[optB88-vdW] zinc-blende InSb (110), film thickness 13.8 Å: VBM depth below vacuum = 4.53 eV [observed: ionisation energy = 4.77 eV (single crystal, (110) face, photoelectric threshold)]